Computed values

crystal	symmetry	system	theory	remark	result	experiment
Mg3Au2Ag2 intermetallic	#166	(0001) face, slab thickness = 20.1 Å	HSE06	-	calculated band gap 0.00 eV	-
rhombohedral BiFeO3	-	B_{Fe}, 1 of 8 replaced	PBEsol+DMFT	-	largest lasting moment of a d shell in the paramagnet 4.697 μB; largest instantaneous moment of a d shell 4.724 μB	-
Ca2MgAg3 intermetallic	#164	Ta_{Ca} (site 2 of 3), 1 of 12 replaced	HSE06	-	substitution energy 2.50 eV	-
BeCdO2 (beryllium cadmium oxide)	#122	N_{O}, with 3.12% nitrogen	r2SCAN+D3(BJ)	-	net spin moment of the cell 1 μB; largest spin moment on one atom 0.531 μB	-
ordered Cd0.5Zn0.5S(010)	#8	slab thickness = 7.9 Å	PBEsol+D3	-	ionization energy 6.06 eV	-
YAl intermetallic	-	(001)-oriented slab, ~11 Å thick, outermost Al replaced by Si	LDA	-	density of states within about 0.2 eV of the Fermi level 0.896 states/eV per atom	-
Zn8BS9	#160	distant pair	HSE06	-	calculated widest gap near the Fermi level 3.188 eV; calculated gap between filled and empty levels 0.000 eV	-
Ge3SiC4	Pm	Sn substituting for Si, 1 in 4	r2SCAN	-	substitution energy 0.79 eV	-
Mg5Rh6Sn	C2/m	-	rev-vdW-DF2	-	density of states within about 0.4 eV of the Fermi level 0.504 states/eV per atom	-
chalcopyrite CuGaSe2	I-42d	-	r2SCAN+rVV10	-	calculated widest gap near the Fermi level 0.600 eV; calculated gap between filled and empty levels 0.600 eV	band gap 1.68 eV (bulk)
Mg2VI6 (magnesium vanadium iodide)	#12	freestanding sheet, 2-layer slab	EV93	-	ionization energy 4.55 eV	-
Y5Hf3As8 (yttrium hafnium arsenide)	#166	Sb_{As} (next to 3 Hf and 3 Y), 1 of 16 replaced	TM	-	density of states within about 0.4 eV of the Fermi level 0.320 states/eV per atom	-
Li2Cd2PSb	#160	Li_{Cd}^{0} (next to 6 Li, 3 P and 1 Sb), 24 atoms per supercell	HSE06	-	calculated widest gap near the Fermi level 0.699 eV; calculated gap between filled and empty levels 0.000 eV	-
BaAu2GaSi (barium gold gallium silicide)	#129	(100) face, slab thickness = 9.1 Å	MACE-MPA-0 (machine-learned potential)	-	surface energy 0.65 J/m²	-
Ca2LaAg2Ge2 (calcium lanthanum silver germanide)	#166	(11-20) face, slab thickness = 9.1 Å	PBEsol	-	density of states within about 0.2 eV of the Fermi level 0.476 states/eV per atom	-
RhClI2	-	Te_{I} in a sheet, 1 of 16 replaced	HSE06	doubtful	electron affinity 4.92 eV	-
ScNbPd14 intermetallic	#123	Li_{Pd} (site 2 of 5), 1 of 28 replaced	r2SCAN+SOC	doubtful: it includes the strain energy of another functional's geometry	substitution energy -1.09 eV	-
Sc3Ru2Ir intermetallic	-	(10-10)-oriented slab, ~8 Å thick ({211} of the parent cubic lattice), outermost Ir replaced by Co	HSE06	doubtful	work function 3.46 eV	-
Hf2ZrCo3 intermetallic	#123	(110) face, slab thickness = 8.8 Å	r2SCAN	doubtful	surface energy 2.15 J/m²	-
VIr2Al8 intermetallic	#71	(001) face, slab thickness = 5.5 Å	HSE06	-	density of states within about 0.2 eV of the Fermi level 0.439 states/eV per atom	-
Cd2Zn3HgS5Te	#1	-	HSE06	-	energy of mixing from Cd2Zn4S5Te and Cd2Hg4S5Te in the P3 structure -4.462 meV/atom	-
Mn3Sb (manganese antimonide)	-	(111)-oriented slab, slab thickness of about 9 Å	r2SCAN	-	magnetic moment 2.09 μB per atom	-
LaAuO (lanthanum gold oxide)	#129	(101) face, slab thickness = 14.1 Å	PBEsol	-	ionization energy 4.11 eV	-
MgScCu2Ga2	P-3m1	(11-20) surface, 8.5 Å film	r2SCAN	-	calculated band gap 0.00 eV	-